First-principles data

When Ge substituting for Si close to the interface of SiO₂ with the polar 4H-SiC surfaces (1.1 Å into the amorphous SiO2 from interface 2, the C face, (000-1), of 4H-SiC against SiO2, at a site bonded to 1 C + 3 O) is calculated with HSE06 hybrid DFT (remark: one site in one model), the net spin magnetic moment in charge state 0 is 0.00 μ_B, the minimum bond length at the Ge atom (Ge–O bond), charge state 0 is 1.720 Å and the Q(Ge) from IAO analysis, charge state 0 is 1.49 e.
When one N atom on free-standing monolayer h-BN with a 21.8° tilt boundary of pentagons and heptagons, with B-B bonds (the relaxed defect's two sides differ, and one is called the upper, at the transition state for passing through) is calculated with RPBE-D3(0) on r2SCAN+rVV10 geometries (remark: bonds of the sheet break open; changing places with one of the sheet's atoms may be far easier), the total magnetic moment μ_tot (spin contribution) is 1 μ_B.
We ran HSE06 hybrid DFT on a Si dangling bond (backed by three Si, a centre of the Pb family) with As in place of the Si near the interface of Si₄O₅N₂ layer on Si(001) (0.9 angstroms inside the silicon from interface 1) (remark: one site in one model) and found that its net spin magnetic moment in charge state 0 is 0.00 μ_B, its minimum bond length at the As atom (As–Si bond), charge state 0 is 2.344 Å and its Q(As) from IAO analysis, charge state 0 is -0.30 e.
When substitutional W on an Ga site near the amorphous HfO₂/amorphous InGa₃Zn₂O₈ interface (0.9 Å from interface 2 in a-InGa₃Zn₂O₈, coordinated by 4 O) is calculated with HSE06 hybrid DFT (remark: one site in one model), the net spin magnetic moment in charge state 0 is 1 μ_B, the minimum bond length at the W atom (W–O bond), charge state 0 is 1.799 Å, the Q(W) from IAO analysis, charge state 0 is 1.48 e and the largest atomic Hirshfeld spin population, on W, charge state 0 is 0.78 μ_B.
We ran HSE06 hybrid DFT on O_i near the a-Al₂O₃/a-SiO₂ interface (5.5 Å from interface 1 in a-SiO₂, bonded to 2 Si for q = +1 and to 2 Si for q = -2) (remark: one site in one model; the defect moves or rebonds away from this site; its depth differs with its charge) and found that its net spin magnetic moment in charge state -1 is 1 μ_B, its minimum bond length at the O atom (O–Si bond), charge state -1 is 1.594 Å, its Q(O) from IAO analysis, charge state -1 is -0.92 e and its largest atomic Hirshfeld spin population, on O, charge state -1 is 0.58 μ_B.
We ran HSE06 hybrid DFT on Zr replacing Si near the interface of (100)-oriented orthorhombic Hf₀.₅Zr₀.₅O₂ on amorphous SiO₂ (1.1 Å from interface 1 in a-SiO₂, coordinated by 4 O) (remark: one site in one model) and found that its net spin magnetic moment in charge state +2 is 0.00 μ_B, its minimum bond length at the Zr atom (Zr–O bond), charge state +2 is 1.803 Å and its Q(Zr) from IAO analysis, charge state +2 is 1.66 e.
When V_O near the amorphous-Al₂O₃/ZnO(11-20) interface (3.9 Å inside the ZnO layer from interface no. 2, 4-fold Zn coordination) is calculated with HSE06 hybrid DFT (remark: one site in one model), the net spin magnetic moment in charge state +1 is 1 μ_B, the minimum Zn–Zn distance across the vacancy (q = +1) is 3.27 Å and the largest atomic Hirshfeld spin population, on Zn, charge state +1 is 0.18 μ_B.
When substitutional In on an Hf site near the amorphous HfO₂/amorphous In₂O₃ interface (2.2 Å from interface 1 in a-HfO₂, coordinated by 6 O) is calculated with HSE06 hybrid DFT (remark: one site in one model), the net spin magnetic moment in charge state +1 is 0.00 μ_B, the minimum bond length at the In atom (In–O bond), charge state +1 is 2.057 Å and the Q(In) from IAO analysis, charge state +1 is 1.17 e.
We ran HSE06 hybrid DFT on the S_N substitutional at a three-Ga-backed N dangling-bond site near a Si₃N₄/polar-face GaN interface (Si₃N₄/GaN interface 2, nitrogen-polar (000-1) orientation of the GaN, 1.0 Å into the GaN) (remark: one site in one model) and found that its net spin magnetic moment in charge state 0 is 0.00 μ_B, its minimum bond length at the S atom (S–Ga bond), charge state 0 is 2.207 Å and its Q(S) from IAO analysis, charge state 0 is -0.12 e.
We ran HSE06+D3(BJ) on an O vacancy with 2 N in place of 2 O beside it near the interface of amorphous HfO2 on monolayer MoS2 (1.1 Å into the amorphous HfO2 from interface 1) (remark: one site in one model; involves a charge at which two N have bonded as N2 or its anion; the defect moves or rebonds away from this site) and found that its net spin magnetic moment in charge state +6 is 0.00 μ_B.
When interstitial O near the interface of amorphous HfO2 on monolayer WS2 (3.7 Å into the amorphous HfO2 from interface 2, bonded to 2 Hf at charge 0, bonded to 4 Hf at charge -2) is calculated with HSE06+D3(BJ) (remark: one site in one model; its depth differs with its charge), the net spin magnetic moment in charge state -1 is 1 μ_B, the minimum bond length at the O atom (O–Hf bond), charge state -1 is 2.094 Å, the Q(O) from IAO analysis, charge state -1 is -0.73 e and the largest atomic Hirshfeld spin population, on O, charge state -1 is 0.66 μ_B.
When Ni on Si's site near the interface of pseudomorphic Si0.75Ge0.25 on Si(001) (1.9 Å into Si from interface 1, 4-fold Si-coordinated site) is calculated with HSE06 hybrid DFT (remark: one site in one model), the net spin magnetic moment in charge state 0 is 0.00 μ_B, the minimum bond length at the Ni atom (Ni–Si bond), charge state 0 is 2.225 Å and the Q(Ni) from IAO analysis, charge state 0 is 0.39 e.
When an O vacancy with added NH near the a-La₂O₃/a-SiO₂ interface (at a depth of 0.5 Å in amorphous La₂O₃ from interface 1) is calculated with HSE06 hybrid DFT (remark: one site in one model; the passivant doesn't stay bonded at the defect; its depth differs with its charge), the net spin magnetic moment in charge state +3 is 1 μ_B and the largest atomic Hirshfeld spin population, on N, charge state +3 is 0.54 μ_B.
When an As vacancy in the interface region of Al₂O₃ on As-terminated In₀.₅Ga₀.₅As(001) (IF 1, upper As-terminated (001) In₀.₅Ga₀.₅As face against Al₂O₃, depth 9.7 Å in In₀.₅Ga₀.₅As, NN: 2 Ga, 2 In) is calculated with HSE06 hybrid DFT (remark: one site in one model), the net spin magnetic moment in charge state +2 is 1 μ_B, the minimum In–In distance across the vacancy (q = +2) is 3.87 Å and the largest atomic Hirshfeld spin population, on In, charge state +2 is 0.25 μ_B.
We ran HSE06 hybrid DFT on P on Si's site with added H near the interface of HfO2/SiO2 on Si(001) (7.2 Å beneath the top (001) surface of Si in contact with SiO₂, interface 1) (remark: one site in one model) and found that its net spin magnetic moment in charge state +1 is 1 μ_B and its largest atomic Hirshfeld spin population, on P, charge state +1 is 0.28 μ_B.
We ran HSE06 hybrid DFT on substitutional N on an O site near the amorphous Al₂O₃/amorphous InGaZnO₄ interface (site in the amorphous InGaZnO₄ film, 6.6 Å off interface 2, bonds to 2 gallium, 1 indium and 1 zinc) (remark: one site in one model) and found that its net spin magnetic moment in charge state +3 is 2 μ_B, its minimum bond length at the N atom (N–O bond), charge state +3 is 1.218 Å, its Q(N) from IAO analysis, charge state +3 is -0.29 e and its largest atomic Hirshfeld spin population, on N, charge state +3 is 0.85 μ_B.